Calculated properties

AgHS (Ama2), Se substituting for S, 1 in 8 | HSE06 hybrid DFT (remark: doubtful: it relaxed to a cell whose proportions differ from the given one's by over 8%) | calculated largest E_g near the Fermi energy: 1.808 eV | calculated energy gap between occupied and unoccupied states: 1.808 eV